Q: What does r²SCAN give for SrMgSi [P4/nmm, No. 129]?
A: The computed E_g is 0.00 eV.

Task: estimate the DFT-LDA result for W4Nb [R-3m, No. 166].
Answer: computed E_g 0.00 eV

Task: estimate the HSE03 result for InCu7O4 [C2/m, No. 12] (under biaxial strain of +2.25% in the (001) plane, other dimensions fixed).
Answer: computed E_g 1.23 eV

Q: What does HSE06@PBE give for ordered Ge0.375Si0.625 [Amm2, No. 38] (-1% equibiaxial strain in (100))?
A: The computed E_g is 0.84 eV.

Task: estimate the revTPSS result for MgCd3Zn2O6 [P3m1, No. 156].
Answer: computed E_g 0.00 eV

Q: What does GGA-PBE give for PbAl2ZrO6 [P4/mmm, No. 123]?
A: The computed E_g is 1.89 eV.

Q: What does PBEsol0 give for zirconium orthogermanate [Cmmm, No. 65] (in the TiGeO4 lattice)?
A: The computed E_g is 4.14 eV.

Q: What does HSEsol give for SnSiGe2 [P-4m2] (remark: doubtful: the step to a band edge, which was taken from another method's bands, may not hold here)?
A: The computed E_g is 0.55 eV.

Task: estimate the HSE result for PbLaScO4 [I4mm, No. 107].
Answer: computed E_g 2.96 eV

Task: estimate the GGA-PBE result for ordered Al0.75In0.25P [P-43m, No. 215] (in the Al3InAs4 lattice).
Answer: computed E_g 1.46 eV

Task: estimate the GLLB-SC result for LiAgGeO3 [Pmm2, No. 25].
Answer: computed E_g 2.00 eV

Q: What does HSE06@PBE give for lithium niobite [P6_3/mmc, No. 194]?
A: The computed E_g is 2.37 eV.

Q: What does LDA (VWN) give for ordered Hg0.5Zn0.5Te [P3m1, No. 156]?
A: The computed E_g is 0.00 eV.

Q: What does r²SCAN give for NbMoTi2Si4 [Pmm2]?
A: The computed E_g is 0.00 eV.

Task: estimate the GGA-PBE result for NaLiClBr [R3m] (-0.75% uniaxial strain along [0001]).
Answer: computed E_g 4.53 eV

Q: What does GGA-PBEsol give for SnNbGe2 [Pmm2, No. 25]?
A: The computed E_g is 0.00 eV.

Task: estimate the GGA-PBEsol result for CoFe [P-6m2, No. 187] (+2.25% [0001]/[11-20] shear strain) (remark: not the ground state).
Answer: computed E_g 0.00 eV
As measured, unstrained CoFe (phase not stated) has a band gap of 0 eV (metallic, no gap).

Q: What does LAK give for CoPt2Si6 [Immm, No. 71]?
A: The computed E_g is 0.00 eV.

Q: What does HSE06@PBE give for ordered Ge0.5Si0.5O2 [P2_1, No. 4]?
A: The computed E_g is 6.10 eV.

Q: What does HSE give for Sc2GeSb2Se7 [P-3m1, No. 164] (+1.5% equibiaxial strain in (0001))?
A: The computed E_g is 0.75 eV.

Task: estimate the TPSS result for W2CrMoO12 [Imm2, No. 44] (8 GPa).
Answer: computed E_g 0.20 eV

Task: estimate the r²SCAN+rVV10 result for ordered Mg0.5Cd0.5Sc2O4 [F-43m, No. 216] (in the MgCdIn4O8 lattice).
Answer: computed E_g 3.82 eV

Q: What does PBE+D3(BJ) give for W3ZrS4Se4 [P-6m2, No. 187] (+1.2% equibiaxial strain in (0001))?
A: The computed E_g is 0.00 eV.

Q: What does GW (G₀W₀@PBEsol) give for beta-gallium monosulfide?
A: The computed E_g is 2.36 eV.
As measured, it has a band gap of 2.5 eV.

Task: estimate the GGA-PBE result for ordered W0.5Mo0.5N [P-3m1, No. 164] (+1% equibiaxial strain in (11-20)).
Answer: computed E_g 0.00 eV

Q: What does DFT-LDA give for In4N3Sb [Pmm2, No. 25]?
A: The computed E_g is 0.00 eV.

Task: estimate the DFT-LDA result for ordered Hf0.5Zr0.5Mn2 [P6_3mc, No. 186] (NM calculation).
Answer: computed E_g 0.00 eV

Task: estimate the PBE0 result for NaAgCl2 [P-3m1, No. 164].
Answer: computed E_g 3.87 eV

Q: What does PBE0@PBE give for InAgP2O6 [C2, No. 5]?
A: The computed E_g is 3.21 eV.

Q: What does DFT-LDA give for CoNi4Si10 [I4/mmm, No. 139] (+1% equibiaxial strain in (001))?
A: The computed E_g is 0.00 eV.

Q: What does HSE06@PBE give for germanium monohydride [P-3m1, No. 164] (in the SiH lattice)?
A: The computed E_g is 2.26 eV.

Q: What does HSE give for LiCuCl2 [R-3m, No. 166]?
A: The computed E_g is 3.96 eV.